Relaxed structures from a DFT study of interstitial Si in Al8SbAs7 (F-43m)

They can include metastable forms and reference structures, such as a clean host or a free molecule. Learned potentials proposed many of the starting structures, and made any amorphous part.

A periodic cell (Al64As56Sb8Si, charge -1, atomic moments summing to 0.4 μB), relaxed in r2SCAN:
129
Lattice="-11.485 0 11.485 0 11.485 11.485 -11.485 11.485 0" pbc="T T T"
As -8.621 8.61 0.018
Sb -11.492 11.485 0.014
As -2.88 0.009 2.874
As -5.734 2.881 2.865
As -0.003 2.877 2.882
As -8.617 5.744 2.875
As -5.746 8.608 2.875
As -8.619 11.469 2.878
Al -4.305 4.318 4.31
Al -7.176 7.173 4.314
Al -10.061 10.044 4.311
Al -12.918 12.921 4.308
Sb -5.742 0.037 5.748
As -2.864 2.882 5.742
As -5.741 5.74 5.747
As -8.617 8.607 5.742
As -2.863 8.606 5.748
As -11.508 11.466 5.734
Sb -5.739 11.48 5.74
As -8.619 2.878 5.753
As -14.335 8.673 5.763
As -8.689 14.263 5.771
Al -7.175 4.314 7.184
Al -10 7.237 7.244
Al -4.305 7.173 7.178
Al -7.232 9.99 7.234
Al -12.911 10.077 7.185
Al -10.099 12.865 7.174
Al -12.961 15.745 7.236
Al -15.724 12.998 7.253
As -8.621 0.022 8.638
As -11.485 2.874 8.613
As -8.617 5.737 8.62
As -11.477 8.634 8.62
As -5.734 8.609 8.616
As -14.349 11.5 8.631
As -8.603 11.495 8.607
As -2.864 11.457 8.629
As -17.232 14.364 8.631
As -11.475 14.36 8.616
As -14.351 17.23 8.62
As -11.488 20.088 8.631
As -14.25 5.783 8.713
As -17.242 8.709 8.684
Al -7.238 7.238 9.996
Al -9.977 10.018 9.978
Al -7.146 12.926 10.03
Al -12.974 13.005 10.002
Al -15.729 15.741 10.011
Al -10.037 15.81 10.042
Al -10.046 4.294 10.057
Al -12.863 7.195 10.097
Al -4.303 10.04 10.066
Al -15.792 10.1 10.094
Al -18.662 12.927 10.077
Al -12.918 18.655 10.074
Sb -17.219 5.748 11.476
As -11.5 5.714 11.467
As -14.348 8.625 11.486
As -8.615 8.639 11.471
As -17.235 11.492 11.507
Sb -11.48 11.495 11.481
As -5.737 11.491 11.474
As -20.089 14.363 11.506
As -14.359 14.355 11.504
As -8.595 14.363 11.46
As -2.879 14.36 11.481
Sb -17.234 17.23 11.501
As -11.483 17.215 11.492
As -14.366 20.082 11.506
Al -10.138 7.221 12.814
Al -12.92 4.3 12.919
Al -18.666 10.051 12.926
Al -7.169 10.078 12.903
Al -15.798 12.9 12.924
Al -4.308 12.921 12.908
Al -12.929 15.8 12.935
Al -10.066 18.658 12.925
Al -15.727 7.243 12.976
Al -12.981 10.004 12.977
Al -21.477 12.98 12.991
Al -9.98 12.999 12.961
Al -18.717 15.749 13.024
Al -7.236 15.744 12.969
Al -15.748 18.709 13.016
Al -12.987 21.471 12.992
As -8.767 5.81 14.186
As -11.484 8.633 14.344
As -8.612 11.496 14.346
As -14.35 5.741 14.354
As -5.761 8.651 14.354
As -14.347 11.474 14.353
As -17.187 14.324 14.359
As -11.482 14.348 14.353
As -14.375 17.206 14.383
As -11.498 20.084 14.372
Al -18.915 18.829 15.634
Al -12.964 7.24 15.727
Al -15.726 9.988 15.735
Al -18.728 12.979 15.736
Al -7.243 12.998 15.727
Al -21.437 15.748 15.723
Al -10.004 15.736 15.737
Al -15.747 21.497 15.75
Al -10.053 10.075 15.788
Al -12.849 12.836 15.792
Al -13.012 18.715 15.757
Al -15.729 15.725 15.879
As -18.22 16.726 16.409
As -11.451 11.45 17.247
As -14.249 14.218 17.206
Sb -22.946 17.232 17.219
Sb -11.501 17.226 17.236
As -8.649 8.697 17.254
Si -16.4 16.916 17.835
Al -18.708 15.792 18.613
Al -12.909 10.039 18.671
Al -10.055 12.922 18.672
Al -15.7 12.956 18.712
Al -13.009 15.726 18.713
Al -21.467 18.731 18.721
Al -18.718 21.528 18.735
Al -15.649 18.855 18.879
As -17.214 14.366 20.062
As -20.082 17.242 20.091
Al -12.978 12.978 21.476
Al -15.72 15.757 21.452
Al -18.719 18.736 21.482
Al -21.48 21.477 21.49

A periodic cell (Al64As56Sb8Si, charge -1, atomic moments summing to 0.4 μB), relaxed in r2SCAN with forces of up to 0.16 eV/Å left:
129
Lattice="-11.485 0 11.485 0 11.485 11.485 -11.485 11.485 0" pbc="T T T"
As -0.025 2.859 2.875
As -2.903 5.705 2.892
As -11.476 8.598 2.908
As -5.754 8.598 2.876
As -8.622 11.473 2.875
As -4.888 2.076 3.24
Si -6.503 3.735 3.325
Al -7.169 7.14 4.321
Al -10.058 10.053 4.33
Al -12.972 12.92 4.309
Al -4.374 4.331 4.391
As -8.617 8.602 5.742
As -11.511 11.488 5.739
Sb -5.75 11.472 5.738
As -8.627 14.354 5.744
Sb -11.493 17.223 5.75
As -8.636 2.889 5.792
As -14.373 8.617 5.755
As -2.863 8.619 5.758
As -14.341 14.397 5.801
As -5.703 5.846 5.866
Al -7.163 4.347 7.183
Al -9.999 7.235 7.242
Al -7.247 9.98 7.237
Al -12.928 10.054 7.181
Al -10.075 12.911 7.165
Al -15.735 12.993 7.238
Al -4.31 7.244 7.25
Al -12.977 15.738 7.276
As -8.609 0.012 8.605
As -11.477 2.881 8.618
As -5.753 2.878 8.623
As -8.623 5.746 8.631
As -17.227 8.6 8.627
As -11.504 8.606 8.62
As -5.752 8.64 8.647
As -14.372 11.475 8.621
As -8.633 11.481 8.599
As -11.493 14.343 8.612
As -14.354 17.245 8.632
As -8.621 17.223 8.604
Al -7.246 7.245 10.003
Al -10.003 9.986 9.992
Al -4.304 10.038 10.029
Al -7.178 12.908 10.009
Al -12.989 12.97 9.994
Al -15.736 15.738 9.993
Al -10.094 15.798 10.009
Al -12.918 18.655 10.047
Al -10.06 4.319 10.063
Al -12.931 7.168 10.061
Al -15.802 10.045 10.06
Al -18.661 12.921 10.054
As -5.761 11.435 11.406
As -8.7 14.306 11.373
As -8.622 2.867 11.486
As -11.505 5.734 11.499
Sb -5.748 5.743 11.492
As -14.383 8.588 11.493
As -8.628 8.616 11.502
As -17.234 11.48 11.49
Sb -11.505 11.465 11.492
As -14.359 14.356 11.496
As -11.491 17.232 11.476
Sb -5.763 17.192 11.485
As -14.349 20.085 11.467
Al -4.111 12.672 12.705
Al -7.524 15.842 12.819
Al -12.947 4.295 12.931
Al -10.07 7.174 12.92
Al -18.664 10.044 12.923
Al -7.169 10.06 12.913
Al -15.8 12.913 12.919
Al -12.913 15.799 12.918
Al -10.119 18.73 12.904
Al -15.756 7.199 12.998
Al -12.997 9.97 12.982
Al -21.49 12.973 12.984
Al -10.001 12.97 12.972
Al -18.73 15.733 12.981
Al -15.734 18.727 12.98
Al -12.891 21.382 12.955
As -8.584 11.509 14.344
As -8.744 17.367 14.326
As -14.213 22.831 14.305
As -8.623 5.747 14.359
As -11.486 8.613 14.369
As -5.747 8.622 14.354
As -14.358 11.486 14.36
As -17.229 14.353 14.36
As -11.478 14.362 14.354
As -14.36 17.221 14.358
Al -12.999 7.219 15.731
Al -15.735 9.977 15.733
Al -18.73 12.974 15.735
Al -7.224 13.024 15.748
Al -21.495 15.731 15.729
Al -9.969 15.753 15.723
Al -15.72 21.499 15.715
Al -10.036 10.076 15.78
Al -12.904 12.918 15.791
Al -15.8 15.796 15.797
Al -18.662 18.669 15.79
Al -12.991 18.719 15.753
As -8.615 8.622 17.217
As -11.466 11.496 17.226
As -14.354 14.351 17.217
As -17.234 17.232 17.224
Sb -11.492 17.216 17.236
Sb -17.241 22.956 17.248
Al -12.901 10.059 18.643
Al -18.669 15.798 18.647
Al -10.061 12.943 18.679
Al -15.73 12.967 18.707
Al -12.986 15.731 18.731
Al -21.477 18.729 18.708
Al -15.802 18.662 18.665
Al -18.718 21.462 18.741
As -11.485 8.616 20.095
As -14.346 11.474 20.086
As -17.237 14.348 20.073
As -14.372 17.226 20.104
Al -12.953 12.977 21.443
Al -15.749 15.713 21.466
Al -18.719 18.71 21.48
Al -21.456 21.484 21.456
As -14.324 14.341 22.915
As -20.103 20.103 22.965
Sb -22.959 22.956 22.953

A periodic cell (Al32As28Sb4Si, charge +2), relaxed in r2SCAN with forces of up to 0.13 eV/Å left:
65
Lattice="0 11.485 0 -11.485 0 0 0 0 11.485" pbc="T T T"
Al -4.299 1.396 1.401
Al -1.404 4.274 1.411
Al -10.014 7.151 1.381
Al -7.168 10.046 1.415
Al -9.968 1.479 1.483
Al -7.243 4.235 1.466
Al -4.258 7.26 1.497
Al -1.495 10.008 1.456
As -5.767 2.812 2.809
As -0.005 2.84 2.847
As -11.379 8.685 2.775
As -8.616 5.736 2.853
As -2.861 5.719 2.887
As -5.766 8.602 2.866
As -8.593 11.474 2.856
As -2.862 11.474 2.862
Al -1.364 7.361 4.112
Al -7.236 1.468 4.245
Al -9.971 4.186 4.185
Al -4.258 9.973 4.208
Al -1.406 1.401 4.28
Al -4.423 4.231 4.257
Al -7.205 7.175 4.288
Al -10.017 10.081 4.31
As -8.616 2.857 5.733
As -2.851 2.87 5.724
Sb -11.433 5.722 5.741
As -5.788 5.732 5.728
Si -2.717 5.728 5.691
As -8.619 8.609 5.726
As -2.861 8.583 5.737
As -11.483 11.471 5.732
Sb -5.715 11.473 5.732
Al -10.019 1.384 7.156
Al -7.198 4.283 7.179
Al -4.398 7.194 7.218
Al -7.24 9.991 7.229
Al -1.407 10.053 7.185
Al -4.259 1.492 7.259
Al -1.389 4.126 7.347
Al -9.972 7.28 7.281
As -5.763 2.86 8.608
As -8.616 5.728 8.606
As -2.852 5.734 8.6
As -5.755 8.642 8.638
As -0.009 8.617 8.623
As -8.601 11.474 8.61
As -2.864 11.472 8.6
As -11.389 2.791 8.668
Al -1.498 1.466 9.997
Al -4.258 4.209 9.979
Al -7.231 7.22 9.988
Al -9.971 9.979 9.984
Al -7.172 1.41 10.051
Al -10.023 4.306 10.077
Al -1.409 7.179 10.062
Al -4.299 10.055 10.06
As -8.601 2.852 11.469
As -2.864 2.861 11.479
As -11.484 5.732 11.479
Sb -5.715 5.738 11.48
As -8.59 8.606 11.471
As -2.861 8.6 11.476
Sb -11.458 11.481 11.469
As -5.738 11.471 11.472

A periodic cell (Al32As28Sb4Si, charge +4), relaxed in HSE06:
65
Lattice="0 11.485 0 -11.485 0 0 0 0 11.485" pbc="T T T"
Sb -5.742 5.743 0.007
As -2.903 8.582 0.02
As -8.681 2.804 0.08
As -2.875 2.893 0.077
As -0.019 5.77 0.066
As -8.592 8.61 0.077
As -5.715 11.466 0.066
Sb -0.054 11.431 0.173
Al -4.305 1.429 1.475
Al -1.432 4.322 1.472
Al -10.056 7.18 1.475
Al -7.162 10.053 1.472
Si -10.03 1.455 1.615
Al -7.151 4.334 1.618
Al -4.273 7.212 1.564
Al -1.651 9.834 1.672
As -8.639 0.032 2.903
As -2.895 0.009 2.931
As -11.453 2.846 2.903
As -5.718 2.864 2.906
As -2.861 5.726 2.923
As -8.621 5.767 2.906
As -11.475 8.59 2.931
As -5.759 8.624 2.923
Al -7.225 1.533 4.281
Al -9.952 4.259 4.281
Al -1.512 7.218 4.321
Al -4.267 9.973 4.321
Al -1.433 1.394 4.355
Al -4.313 4.321 4.353
Al -7.164 7.172 4.353
Al -10.091 10.052 4.355
Sb -5.752 0.032 5.781
As -2.882 2.842 5.752
As -8.56 2.925 5.771
Sb -11.452 5.732 5.781
As -5.728 5.757 5.778
As -8.642 8.603 5.752
As -2.868 8.617 5.804
As -0.018 11.467 5.784
Al -10.027 1.458 7.037
Al -7.14 4.345 7.215
Al -1.602 4.33 7.175
Al -4.308 7.177 7.211
Al -7.154 9.883 7.174
Al -1.44 10.045 7.224
Al -4.238 1.486 7.294
Al -9.999 7.247 7.294
As -8.588 0.029 8.626
As -11.456 2.897 8.626
As -5.726 2.904 8.648
As -8.581 5.759 8.647
As -2.872 5.761 8.667
As -5.724 8.613 8.667
As -0.015 8.633 8.672
As -2.852 11.47 8.672
Al -10.074 1.411 10.001
Al -4.229 4.255 10.036
Al -7.23 7.256 10.035
Al -7.023 1.411 10.091
Al -1.579 1.527 10.055
Al -10.074 4.462 10.09
Al -1.432 7.177 10.098
Al -9.958 9.906 10.055
Al -4.308 10.053 10.098

A periodic cell (Al32As28Sb4Si, charge +3, net moment 1 μB), relaxed in HSE06:
65
Lattice="0 11.485 0 -11.485 0 0 0 0 11.485" pbc="T T T"
Sb -5.766 5.719 0.043
As -2.889 8.596 0.023
As -8.634 2.85 0.109
As -2.874 2.892 0.067
As -0.008 5.77 0.059
As -8.593 8.611 0.067
Sb -0.05 11.435 0.15
As -5.714 11.477 0.059
Al -4.302 1.436 1.479
Al -1.425 4.323 1.464
Al -10.049 7.183 1.479
Al -4.27 7.215 1.547
Al -7.162 10.059 1.464
Si -10.009 1.476 1.6
Al -7.187 4.298 1.664
Al -1.616 9.869 1.659
As -8.63 0.042 2.903
As -2.892 0.015 2.931
As -11.442 2.855 2.903
As -5.699 2.865 2.932
As -2.857 5.732 2.914
As -8.619 5.786 2.931
As -11.47 8.593 2.93
As -5.753 8.627 2.914
Al -7.218 1.529 4.29
Al -9.955 4.266 4.29
Al -1.502 7.22 4.313
Al -4.265 9.983 4.313
Al -1.431 1.404 4.351
Al -4.301 4.324 4.355
Al -7.16 7.184 4.356
Al -10.081 10.054 4.351
As -2.885 2.846 5.748
As -8.639 8.6 5.748
Sb -5.766 0.007 5.787
As -8.567 2.918 5.777
Sb -11.478 5.719 5.787
As -5.726 5.759 5.778
As -2.869 8.616 5.793
As -0.015 11.47 5.777
Al -10.033 1.452 7.063
Al -7.142 4.343 7.216
Al -1.615 4.309 7.204
Al -4.306 7.179 7.214
Al -7.176 9.87 7.204
Al -1.441 10.044 7.216
Al -4.252 1.482 7.276
Al -10.003 7.233 7.276
As -5.728 2.898 8.646
As -0.007 2.906 8.616
As -8.587 5.757 8.646
As -8.579 11.478 8.616
As -2.886 5.765 8.673
As -5.72 8.599 8.673
As -0.016 8.616 8.653
As -2.869 11.469 8.653
Al -10.055 1.43 9.992
Al -1.582 1.514 10.037
Al -4.246 4.26 10.044
Al -7.225 7.239 10.044
Al -9.971 9.903 10.037
Al -7.055 1.423 10.094
Al -10.062 4.43 10.094
Al -1.434 7.177 10.095
Al -4.308 10.051 10.096

A periodic cell (Al32As28Sb4Si, charge +2), relaxed in HSE06:
65
Lattice="0 11.485 0 -11.485 0 0 0 0 11.485" pbc="T T T"
As -2.836 2.846 0.004
As -11.471 5.735 0.001
As -8.617 8.627 0.008
As -5.727 11.478 0.001
Al -4.276 1.414 1.405
Al -7.371 4.103 1.355
Al -1.408 4.283 1.412
Al -10.051 7.184 1.408
Al -4.118 7.354 1.379
Al -7.177 10.058 1.415
Al -10.011 1.453 1.496
Al -1.457 10.006 1.493
Si -5.745 5.674 2.714
As -11.472 2.865 2.864
As -5.725 2.893 2.857
As -8.576 5.734 2.856
As -2.887 5.721 2.86
As -11.471 8.599 2.863
As -5.737 8.585 2.858
As -8.598 11.478 2.865
As -2.862 11.479 2.862
Al -1.398 1.399 4.298
Al -7.256 1.496 4.266
Al -9.973 4.211 4.262
Al -1.493 7.252 4.259
Al -4.215 9.977 4.256
Al -10.058 10.059 4.3
Al -4.229 4.243 4.432
Al -7.207 7.221 4.408
Sb -11.472 5.738 5.71
As -11.47 11.473 5.737
Sb -5.727 11.481 5.71
As -2.802 2.809 5.772
As -8.604 2.865 5.769
As -5.725 5.734 5.778
As -8.641 8.649 5.761
As -2.861 8.607 5.76
Al -10.05 1.411 7.173
Al -4.244 1.466 7.235
Al -1.46 4.246 7.235
Al -7.172 4.291 7.198
Al -9.993 7.22 7.229
Al -4.284 7.179 7.199
Al -7.217 9.998 7.23
Al -1.413 10.048 7.169
As -11.471 2.857 8.597
As -5.727 2.86 8.613
As -8.602 5.736 8.614
As -2.853 5.738 8.616
As -11.471 8.606 8.594
As -5.725 8.609 8.617
As -8.603 11.473 8.595
As -2.856 11.473 8.596
Al -7.149 1.383 10.013
Al -1.476 1.476 9.97
Al -4.187 4.191 9.977
Al -10.078 4.312 10.014
Al -1.383 7.154 10.02
Al -7.274 7.278 9.98
Al -9.986 9.986 9.97
Al -4.308 10.077 10.022
As -8.691 2.769 11.371
Sb -5.739 5.722 11.446
As -2.782 8.678 11.387
Sb -11.474 11.473 11.459

A periodic cell (Al32As28Sb4Si, charge +1, net moment 1 μB), relaxed in HSE06 with forces of up to 0.14 eV/Å left:
65
Lattice="0 11.485 0 -11.485 0 0 0 0 11.485" pbc="T T T"
As -0.03 5.736 0.004
As -8.652 8.616 0.002
As -2.923 8.62 0.005
As -5.795 11.482 0
Al -4.354 1.409 1.419
Al -1.469 4.276 1.387
Al -10.073 7.159 1.41
Al -7.222 10.052 1.43
Al -10.033 1.483 1.487
Al -7.294 4.247 1.483
Al -4.322 7.247 1.479
Al -1.548 10.015 1.472
As -5.806 2.839 2.831
As -2.913 5.711 2.81
As -11.456 8.677 2.804
As -0.073 2.842 2.854
As -8.669 5.739 2.875
As -5.812 8.603 2.877
As -8.653 11.481 2.866
As -2.923 11.476 2.873
Al -1.475 7.339 4.123
Al -7.287 1.483 4.248
Al -10.038 4.191 4.2
Al -4.32 9.991 4.238
Al -1.471 1.392 4.305
Al -4.42 4.259 4.272
Al -7.249 7.173 4.311
Al -10.075 10.074 4.323
Sb -5.789 0.003 5.74
As -2.904 2.846 5.727
As -8.662 2.868 5.738
Sb -11.463 5.743 5.743
As -5.814 5.747 5.737
Si -2.692 5.839 5.652
As -8.669 8.613 5.744
As -0.036 11.479 5.747
As -2.908 8.649 5.771
Al -10.079 1.414 7.169
Al -4.311 1.489 7.249
Al -7.24 4.307 7.173
Al -4.418 7.199 7.236
Al -7.291 10.003 7.236
Al -1.467 10.085 7.205
Al -1.502 4.181 7.317
Al -10.036 7.285 7.292
As -8.658 0.004 8.618
As -2.922 0.008 8.619
As -11.472 2.836 8.647
As -5.808 2.875 8.608
As -8.662 5.744 8.611
As -0.072 8.626 8.644
As -5.806 8.651 8.643
As -2.908 5.755 8.662
Al -1.543 1.483 9.995
Al -4.314 4.229 10.005
Al -7.289 7.235 9.997
Al -10.032 9.995 10.001
Al -7.222 1.427 10.056
Al -10.077 4.314 10.067
Al -1.471 7.18 10.101
Al -4.354 10.069 10.068
Sb -0.041 0.006 11.476
As -8.658 2.865 11.479
As -2.922 2.852 11.475
Sb -5.797 5.742 11.479

A periodic cell (Al32As28Sb4Si), relaxed in HSE06 with forces of up to 0.11 eV/Å left:
65
Lattice="0 11.485 0 -11.485 0 0 0 0 11.485" pbc="T T T"
As -5.692 0.029 0.033
Sb -0.083 0.013 0.002
As -2.894 2.901 0.025
As -0.03 5.766 0.005
As -2.892 8.612 0.025
As -8.688 2.916 0.061
As -8.555 8.649 0.101
Al -4.302 1.463 1.477
Al -7.266 4.276 1.52
Al -1.482 4.353 1.453
Al -10.127 7.195 1.463
Al -4.327 7.251 1.489
Al -1.537 9.965 1.545
Al -7.162 10.177 1.504
Al -10.114 1.557 1.551
As -2.9 0.016 2.914
As -8.682 0.061 2.898
As -5.778 2.873 2.896
As -0.09 2.937 2.93
As -8.647 5.78 2.873
As -2.952 5.752 2.869
As -5.771 8.65 2.892
As -0.027 8.632 2.906
Al -1.564 7.243 4.234
Al -7.266 1.49 4.3
Al -1.488 1.454 4.348
Al -10.023 4.269 4.263
Al -4.366 4.319 4.33
Al -7.206 7.193 4.298
Al -4.325 10.026 4.305
Al -10.074 10.075 4.32
Sb -0.1 5.711 5.721
As -8.696 8.568 5.69
As -2.914 8.629 5.735
As -0.032 0.018 5.753
As -8.643 2.885 5.772
As -2.961 2.854 5.761
As -5.79 5.76 5.758
Sb -5.908 11.403 5.866
Al -1.507 10.085 7.147
Al -10.15 1.491 7.183
Al -7.206 4.305 7.201
Al -10.085 7.211 7.2
Al -4.301 7.16 7.172
Al -4.352 1.473 7.254
Al -1.576 4.226 7.251
Al -7.383 9.76 7.389
As -2.904 0.026 8.608
As -8.613 0.13 8.641
As -0.034 2.915 8.639
As -8.677 5.73 8.577
As -2.909 5.736 8.633
As -5.63 8.609 8.645
As -0.161 8.6 8.565
As -5.788 2.884 8.652
Al -9.385 9.195 9.179
Al -7.32 7.33 9.843
Al -1.546 1.54 9.965
Al -4.304 4.273 10.023
Al -10.068 4.338 10.07
Al -1.491 7.166 10.072
Al -4.272 10.077 10.086
Al -7.179 1.498 10.191
Si -9.105 11.092 11.042
Sb -5.852 5.803 11.447

A periodic cell (Al32As28Sb4Si, charge -1, net moment 1 μB), relaxed in HSE06:
65
Lattice="0 11.485 0 -11.485 0 0 0 0 11.485" pbc="T T T"
Sb -11.477 0.008 0.012
As -8.652 2.923 0.004
As -2.818 2.88 0.001
As -0.016 5.769 0.011
As -8.616 8.632 0.024
As -2.87 8.608 0.011
Sb -5.761 5.708 0.077
Al -4.098 1.18 1.253
Al -10.133 7.253 1.439
Al -7.166 10.085 1.446
Al -9.978 1.502 1.512
Al -1.411 4.324 1.461
Al -4.255 7.238 1.526
Al -1.483 9.986 1.504
Al -7.33 4.289 1.604
As -6.135 2.018 2.052
As -11.472 2.892 2.891
As -2.819 5.783 2.896
As -8.731 5.874 2.857
As -5.748 8.631 2.89
As -0.026 8.649 2.898
As -8.68 11.434 2.913
As -2.796 11.46 2.923
Si -6.121 3.72 3.632
Al -7.268 1.495 4.23
Al -1.384 1.453 4.341
Al -9.975 4.29 4.261
Al -7.176 7.165 4.317
Al -1.478 7.271 4.281
Al -10.084 10.037 4.341
Al -4.247 9.997 4.27
Al -4.119 4.488 4.553
Sb -5.732 0.048 5.734
As -11.464 0.015 5.777
As -8.632 2.888 5.779
As -2.786 2.872 5.821
Sb -11.477 5.764 5.778
As -8.604 8.629 5.752
As -2.862 8.635 5.783
As -5.72 5.875 5.866
Al -10.055 1.461 7.21
Al -7.156 4.336 7.184
Al -7.233 10.03 7.241
Al -1.416 10.074 7.189
Al -4.241 1.511 7.263
Al -1.464 4.275 7.305
Al -4.304 7.244 7.262
Al -9.971 7.259 7.266
As -8.598 0.048 8.637
As -11.466 2.892 8.643
As -5.744 2.885 8.635
As -8.616 5.742 8.639
As -5.774 8.611 8.63
As 0 8.632 8.635
As -2.857 11.482 8.624
As -2.879 5.765 8.658
Al -1.469 1.502 9.985
Al -4.259 4.25 10.033
Al -7.238 7.217 10.043
Al -9.968 10.009 9.997
Al -4.29 9.973 9.988
Al -7.156 1.458 10.115
Al -10.078 4.327 10.075
Al -1.432 7.185 10.075
As -5.705 11.356 11.357

A periodic cell (Al32As28Sb4Si, charge -2), relaxed in HSE06:
65
Lattice="0 11.485 0 -11.485 0 0 0 0 11.485" pbc="T T T"
Sb -11.44 0.047 0.041
As -2.865 8.609 0.001
As -5.718 11.452 0.013
As -2.826 2.865 0.057
As -8.488 2.99 0.144
Sb -5.753 5.732 0.064
Al -10.348 7.37 1.135
Al -4.278 1.377 1.438
Al -7.176 10.088 1.415
Al -9.953 1.588 1.528
Al -1.375 4.306 1.503
Al -4.244 7.226 1.521
Al -1.514 10.038 1.481
Al -7.152 4.472 1.875
As -9.025 5.972 2.462
As -5.723 8.711 2.824
As -8.604 0.01 2.875
As -2.823 0.027 2.894
As -5.648 2.781 2.888
As -2.876 5.703 2.907
As -0.051 8.674 2.857
As -11.333 2.994 2.982
Al -7.596 7.49 3.865
Al -1.467 7.202 4.244
Al -1.288 1.432 4.291
Al -7.199 1.471 4.283
Al -9.587 4.468 4.347
Al -4.214 10.012 4.266
Al -10.062 10.081 4.308
Al -4.194 4.156 4.412
As -7.007 5.357 4.474
Sb -11.41 5.733 5.731
As -2.838 8.606 5.741
As -8.647 8.689 5.747
Sb -5.69 0.002 5.784
As -2.705 2.741 5.776
As -8.593 2.757 5.846
As -11.463 11.46 5.759
Si -5.369 5.324 6.127
Al -4.33 7.196 7.149
Al -10.051 1.382 7.214
Al -1.43 4.24 7.243
Al -9.961 7.224 7.243
Al -1.413 10.037 7.17
Al -4.192 1.484 7.292
Al -7.079 4.146 7.303
Al -7.221 10.017 7.254
As -8.577 5.702 8.611
As -2.903 5.721 8.577
As -11.477 8.614 8.619
As -5.742 8.613 8.628
As -8.581 0.03 8.658
As -11.428 2.87 8.656
As -2.828 11.447 8.652
As -5.7 2.737 8.784
Al -1.466 1.502 10.018
Al -7.235 7.207 10.007
Al -1.503 7.157 9.982
Al -10 10.041 9.97
Al -4.233 4.236 10.055
Al -9.986 4.307 10.112
Al -4.313 10.034 10.063
Al -7.187 1.427 10.194
As -0.125 5.721 11.36
As -8.619 8.674 11.425

A periodic cell (Al32As28Sb4Si, charge +4), relaxed in DD-RSH-CAM:
65
Lattice="0 11.485 0 -11.485 0 0 0 0 11.485" pbc="T T T"
Sb -5.742 5.743 0.006
As -2.904 8.58 0.019
As -8.68 2.804 0.081
As -2.874 2.893 0.077
As -0.019 5.769 0.066
As -8.592 8.611 0.077
As -5.716 11.466 0.066
Sb -0.058 11.427 0.176
Al -4.305 1.428 1.475
Al -1.431 4.322 1.472
Al -10.056 7.18 1.475
Al -7.163 10.054 1.472
Si -10.03 1.454 1.613
Al -7.152 4.333 1.616
Al -4.273 7.212 1.565
Al -1.653 9.831 1.674
As -8.639 0.032 2.903
As -2.896 0.01 2.932
As -11.453 2.846 2.903
As -5.718 2.864 2.905
As -2.861 5.725 2.924
As -8.62 5.767 2.906
As -11.475 8.589 2.932
As -5.76 8.624 2.924
Al -7.227 1.533 4.28
Al -9.952 4.258 4.28
Al -1.513 7.218 4.321
Al -4.267 9.972 4.321
Al -1.432 1.394 4.355
Al -4.313 4.321 4.353
Al -7.164 7.172 4.353
Al -10.091 10.053 4.355
Sb -5.753 0.034 5.781
As -2.882 2.842 5.751
As -8.559 2.926 5.771
Sb -11.451 5.732 5.781
As -5.728 5.757 5.777
As -8.643 8.603 5.751
As -2.868 8.617 5.804
As -0.018 11.467 5.784
Al -10.027 1.458 7.039
Al -7.139 4.345 7.215
Al -1.602 4.33 7.175
Al -4.308 7.177 7.212
Al -7.155 9.883 7.175
Al -1.44 10.045 7.225
Al -4.237 1.486 7.295
Al -9.999 7.248 7.295
As -8.585 0.029 8.624
As -11.456 2.899 8.624
As -5.726 2.905 8.647
As -8.58 5.759 8.647
As -2.871 5.761 8.666
As -5.724 8.614 8.666
As -0.015 8.634 8.673
As -2.851 11.47 8.673
Al -10.075 1.41 10.002
Al -4.228 4.254 10.035
Al -7.231 7.257 10.035
Al -7.026 1.411 10.091
Al -1.575 1.527 10.054
Al -10.074 4.459 10.09
Al -1.431 7.176 10.098
Al -9.958 9.91 10.054
Al -4.309 10.054 10.098

A periodic cell (Al32As28Sb4Si, charge +3, net moment 1 μB), relaxed in DD-RSH-CAM:
65
Lattice="0 11.485 0 -11.485 0 0 0 0 11.485" pbc="T T T"
Sb -5.766 5.719 0.042
As -2.89 8.595 0.022
As -8.636 2.849 0.108
As -2.873 2.892 0.067
As -0.008 5.77 0.058
As -8.593 8.612 0.067
As -5.715 11.477 0.058
Sb -0.053 11.431 0.152
Al -4.302 1.436 1.478
Al -1.424 4.322 1.465
Al -10.049 7.183 1.478
Al -4.271 7.214 1.547
Al -7.163 10.06 1.465
Si -10.01 1.474 1.598
Al -7.188 4.297 1.663
Al -1.618 9.867 1.661
As -8.631 0.043 2.903
As -2.892 0.016 2.931
As -11.442 2.854 2.903
As -5.698 2.865 2.931
As -2.857 5.732 2.914
As -8.62 5.787 2.931
As -11.469 8.592 2.931
As -5.753 8.628 2.914
Al -7.22 1.53 4.289
Al -9.955 4.265 4.289
Al -1.503 7.22 4.313
Al -4.265 9.982 4.313
Al -1.43 1.404 4.35
Al -4.301 4.324 4.355
Al -7.161 7.184 4.355
Al -10.081 10.055 4.35
As -2.885 2.845 5.747
As -8.639 8.6 5.747
Sb -5.767 0.007 5.787
As -8.566 2.919 5.777
Sb -11.477 5.718 5.787
As -5.726 5.759 5.777
As -2.869 8.616 5.794
As -0.014 11.47 5.777
Al -10.032 1.453 7.065
Al -7.142 4.343 7.216
Al -1.615 4.308 7.205
Al -4.306 7.179 7.214
Al -7.177 9.87 7.205
Al -1.441 10.044 7.216
Al -4.251 1.482 7.277
Al -10.003 7.234 7.277
As -5.728 2.899 8.645
As -0.006 2.907 8.616
As -8.586 5.757 8.645
As -8.578 11.479 8.616
As -2.885 5.766 8.673
As -5.719 8.6 8.673
As -0.016 8.617 8.653
As -2.868 11.469 8.653
Al -10.056 1.429 9.994
Al -1.579 1.515 10.037
Al -4.245 4.259 10.044
Al -7.226 7.24 10.044
Al -9.97 9.906 10.037
Al -7.056 1.423 10.094
Al -10.062 4.429 10.094
Al -1.433 7.177 10.096
Al -4.308 10.052 10.096
